Computed values

Al<sub>4</sub>P<sub>2</sub>AsSb (#38), +1.5% biaxial (001) strain at constant perpendicular cell length by DFT-r2SCAN → theoretical smallest direct gap 1.008 eV